Calculated properties

Crystal; System; Theory; Remark; Defect charge transition energy (0/-1) above the valence band edge of orthorhombic HfO2 [eV]; Defect charge transition energy (-1/-2) above the valence band edge of orthorhombic HfO2 [eV]
interstitial O near the interface of orthorhombic HfO2(100) on amorphous SiO2; 4.8 Å into the amorphous SiO2 from interface 1, bonded to 2 Si at charge 0, bonded to 2 Si at charge -2; TASK; "one site in one model; a metastable level in HSE06; the defect moves or rebonds away from this site; its depth differs with its charge; the same calculation in HSE06 missed its lab check"; 2.14; 1.70